At the HSE06-D3(BJ)//r2SCAN+rVV10 level, the etch step (*Si)2(*SiCl)SnCl + HCl(g) → (*Si)2SnCl2 + *SiHCl (HCl breaking the Sn-Si dimer bond; Sn in place of the reacting Si atom) on Si(100)-(2×1), with one Cl on each dimer atom (1.18 nm² cell) (remark: not checked against measurements) shows a reactant adsorption energy (negative if bound) of -0.21 eV and an E(product) − E(separated reactants) of 0.20 eV.

According to harmonic transition-state theory on RPBE//rev-vdW-DF2, the reaction SiCl2CH2CHCH2* → CH2CHCH2* + SiCl2* on Ni/Si-terminated NiSi(111) (remark: the saddle has no imaginary mode on a rigid slab) has a log10 of the forward rate constant in s⁻¹ at 200 °C of -2.2, a log10 of the forward rate constant in s⁻¹ at 300 °C of 0.4, a log10 of the forward rate constant in s⁻¹ at 400 °C of 2.3 and a log10(k<sub>rev</sub>/s⁻¹) at 300 °C, per site at unit coverages of -4.3.

At the scalar-relativistic Hartree-Fock level, the carbon–bismuth neutral-atom pair in isolation (lowest-lying state found, classical elastic scattering, repulsive part of the interaction, vs. relative kinetic energy) (remark: not checked against measurements) shows a momentum-transport cross section for collisions at 100 eV of 3.21 Å², a momentum-transport cross section for collisions at 300 eV of 1.84 Å², a momentum-transport cross section for collisions at 1000 eV of 0.903 Å² and a momentum-transport cross section for collisions at 3000 eV of 0.416 Å².

At the ωB97X-D3(BJ) level, gaseous Mo(CO)5(PMe3)⁻ (doublet, anion of: pentacarbonyl(trimethylphosphine)molybdenum) (remark: more diffuse functions might bind the anion more; the ion is at best metastable) shows a Mo partial atomic charge (Hirshfeld) of 0.15 e, a lowest Hirshfeld charge on any carbonyl ligand of -0.26 e, a most positive Hirshfeld charge on a single CO ligand of -0.19 e, a Hirshfeld charge on the trimethylphosphine ligand of 0.08 e, a Hirshfeld spin population on the Mo atom of -0.04 and a min. Hirshfeld spin on one CO ligand of -0.01.

At the r2SCAN+rVV10//rev-vdW-DF2 level, Ta(CH<sub>3</sub>O)<sub>3</sub>N* → Ta(CH<sub>3</sub>O)<sub>3</sub>* + N* on ε-TaN(10-11) (N-terminated) (remark: this method puts whole depositions too far uphill) shows an energy of reaction with all species adsorbed separately of 0.89 eV.

According to r2SCAN, a Ge atom occupying an Al lattice site in α-aluminium oxide (R-3c) (charge -1, atom: O with 3 Al at 1.79 to 1.90 Å and 1 Ge at 2.08 Å, 2.1 Å from the defect) has a ground-state partial charge on oxygen from Bader analysis of -1.61 e and a Bader charge difference Δq of O (defective minus pristine crystal) of 0.07 e.

According to ωB97M-V/SMD//B3LYP-D4, the aqueous cleavage of the Si-O bond of Si((CH2)3NH2)(OH)2-OSiH3 (a cluster model of a low-k film or a silane's monolayer) by OH⁻ (3 additional explicit water molecules, 1 M etchant, associative mechanism) (remark: this method missed its lab check) has a Gibbs energy of activation at 25 °C taken as the largest increase from the reactants or any preceding minimum of 59.1 kJ mol⁻¹, a per-bond log10 TST rate (rate in s⁻¹) for 1 M etchant at T = 25 °C of 2.4 and a log_10 of the per-bond second-order Eyring rate constant (M⁻¹ s⁻¹) at 25 °C in the dilute limit of 3.5.

According to scalar-relativistic ωB97M-V, the titanium–thallium neutral-atom pair in isolation (state: lowest found, energy reference: free atoms) (remark: not checked against measurements; lacks spin-orbit coupling, which matters here) has a two-body interaction energy at 1 Å separation of 181.6 eV, a two-body interaction energy at 1.1 Å separation of 120.1 eV, a two-body interaction energy at 1.2 Å separation of 80.80 eV, a two-body interaction energy at 1.3 Å separation of 54.86 eV, a two-body interaction energy at 1.4 Å separation of 37.50 eV and a two-body interaction energy at 1.5 Å separation of 25.77 eV.